Ti4MoN4 (I4/m) / r²SCAN / colour CIELAB (L*) 83 / colour CIELAB (a*) 0.00 / colour CIELAB (b*) 3 / colour CIELAB (C*) 3
La4Bi3As (Cmmm) / r²SCAN+rVV10 / nearest neighbours (La–As) 3.17 Å / nearest neighbours (La–Bi) 3.26 Å
MgCu8 (I4/mmm, #139) / r²SCAN / mean Bader charge (Mg) 1.58 e / mean Bader charge (Cu) -0.20 e
Sc5Pd2 (Cccm, #66) / r²SCAN / interband ε2 (3 eV) 8.8 / interband ε2 (5 eV) 8.7